According to r2SCAN, Cu3Au-type TiPt₃ has a mean Fermi velocity of 2.971 10⁵ m/s.

According to r2SCAN, trigonal HfMo₃N₄ (space group P3̄m1) has a density of states within about 0.2 eV of the Fermi level of 0.346 states/eV per atom.

At the LDA level, trigonal Al₄B₂N₃As₃ (space group P3m1) (remark: doubtful: it includes the strain energy of another functional's geometry) shows an energy of formation of -0.5 eV/atom.

According to PBEsol, trigonal SnZr₂CGe₂ (space group P3m1) has a density of 5.602 g/cm³, a mean distance to the nearest neighbour of 2.426 Å, a lattice constant a of 3.837 Å and a lattice constant c of 21.32 Å.

According to PBE, tetragonal NbZrO₄ (space group P4̄m2) (+1% biaxial strain parallel to (100)) has a lattice constant c of 5.226 Å, a density of 6.087 g/cm³, a mean distance to the nearest neighbour of 2.054 Å, a shortest distance from Nb to its first shell of neighbours of 2.032 Å, a longest distance from Nb to its first shell of neighbours of 2.051 Å and a strain normal to the (100) plane of -0.718 %.

According to r2SCAN, CaBaSn2O6 (space group P4/mmm) has a mean electron mass of 0.20 m_e.

According to PET-MAD-S 1.6 (machine-learned potential), LuAgNb4O12 (space group P-1) has a volume of 17 Å³/atom.

According to r2SCAN, hexagonal AgIn (space group P6̄m2) (remark: without LO-TO splitting) has a top optical phonon of 150 cm-1.

According to r2SCAN, tetragonal silver indium diselenide (AgInSe₂) (space group P4/nmm) (+3% biaxial strain parallel to (001)) has a density of states within about 0.2 eV of the Fermi level of 0.298 states/eV per atom.

According to PBEsol, tetragonal GdFe₂Si₂ (space group I4/mmm) has a density of 7.369 g/cm³, a mean distance to the nearest neighbour of 2.410 Å, a lattice constant a of 3.933 Å, a lattice constant c of 9.473 Å and a mean distance from the Fe site to its 4 nearest neighbours of 2.248 Å.

At the PBE level, orthorhombic Ca₂AgSn (space group Amm2) shows an energy of formation of -0.5 eV/atom.

At the PBE level, cubic stannic oxide (space group Pa3̄) (-2% biaxial strain parallel to (111)) (remark: doubtful) shows a hole mass (harmonic mean over directions) of 2.333 m_e.